reaction Mo(PhEt)2* → Mo(cyclo[C(CHCH3)CHCHCHCHCH])(PhEt)* + H* on Mo(110) precovered with 9.1 H per nm², 1.75 nm² cell, PhEt: ethylbenzene
functional: RPBE//rev-vdW-DF2
remark: any barrier to entering the layer is left out
energy of the transition state relative to the gas-phase reactant: 0.98 eV

gaseous OsI, name: osmium monoiodide
functional: CCSD(T)//ωB97X-D3(BJ)
remark: not checked against measurements; includes a large, rough spin-orbit shift; not a one-electron transition, so may not be a spectrum's first strong band
vertical ionization energy: 8.07 eV

gaseous SiH3(OH)⁺, doublet, cation of: silanol
functional: ωB97X-D3(BJ)
zero-point energy: 0.930 eV
lowest harmonic wavenumber: 368 cm-1
highest harmonic wavenumber: 3854 cm-1

the gas-phase reaction ScCp2(nPr) → ScCp2 + nPr
functional: PBE0-D3(BJ)
Sc-C distance to the leaving ligand in the reactant: 2.210 Å
total Wiberg-Mayer bond order to the leaving ligand: 0.69
relaxed force constant of the bond that breaks: 151 N/m
Bader charge on the leaving ligand in the reactant: -0.57 e
electronic dissociation energy to unrelaxed fragments: 307 kJ/mol

the gas-phase dissociative electron attachment e⁻ + ZrClBr → ZrCl⁻ + Br
functional: ωB97M-V//ωB97X-D3(BJ)
remark: not checked against measurements
thermochemical threshold energy at 0 K: 3.49 eV

antipolar orthorhombic (Pbca) ZrO2 with Al on 12.5% of the cation sites, Ge on 6.25% of the cation sites and compensating vacancies on 3.12% of the O sites, stress-free, one quasi-random Zr26Al4Ge2O62 cell
functional: PBEsol
remark: not checked against measurements
theoretical band gap (counting any defect levels): 3.4 eV

single Na atom on a pristine 2D InSe sheet, one monolayer thick and freestanding
functional: rev-vdW-DF2 on r²SCAN+rVV10 geometries
remark: the same calculation in r2SCAN+rVV10 missed its lab check; may not be converged
binding energy (at its deepest site, against the free atom, positive if bound): 1.35 eV
energy relative to the free atom (at the transition state for passing through): 0.94 eV

a-Al2O3 slab with 7.2 surface OH per nm², reaction O-H* + MoO2Cl2 → O-MoO2Cl* + HCl at a full inhibitor layer of butyltrihydroxysilane (bound by Si(nBu)(OH)3 + OH* → SiC4H11O3* + H2O; 3.6 per nm²), less one molecule per cell,, 1.11 nm² cell
functional: optB88-vdW//r²SCAN+rVV10
remark: not checked against measurements; one patch of a glass that a learned potential made; the slab has a lower form
reaction energy (from the separated reactants to the adsorbed products): -0.98 eV

interstitial H in amorphous In-Ga-Zn oxide (In:Ga:Zn = 4:2:3), charge -1, as a hydroxyl whose O is bonded to In at 2.11 Å, In at 2.24 Å, with the next O 1.86 Å from H
functional: r2SCAN
remark: a learned potential made the glass; this method's wavenumbers just missed their lab check
harmonic O-H stretch wavenumber: 3394 cm-1
O-H bond length: 0.983 Å
Bader charge of H: 0.59 e

the gas-phase abstraction WOCl4 + SiCl3 → WOCl3 + SiCl4
functional: r²SCAN-D4//ωB97X-D3(BJ)
remark: the same calculation in ωB97M-V missed its lab check on transition metals' reaction enthalpies; strong spin-orbit coupling is left out
reaction enthalpy at 298 K: -136.8 kJ/mol

F-43m SiGe host with antimony incorporated at 0.926% of the silicon lattice positions (2.2×10²⁰ cm⁻³), ordered alloy, periodic array of neutral dopants, at the undoped r2SCAN lattice, no spin-orbit coupling
functional: TASK on r²SCAN geometries
remark: not checked against measurements
dopant scattering potential for electrons (rms matrix element times cell volume, between states 0.38 Å⁻¹ apart and 0.00 eV from the band edge): 12 eV Å³

ZrO2:Gd,Ti (antipolar Pbca, Gd = 6.25% of cations, Ti = 3.12% of cations, compensating V_O = 1.56% of O sites), stress-free, one quasi-random Zr29Gd2TiO63 cell
functional: r²SCAN+rVV10
mean Bader charge of Gd: 2.21 e
mean Bader charge of Zr: 2.68 e
mean Bader charge of Ti: 2.34 e
mean Bader charge of O: -1.34 e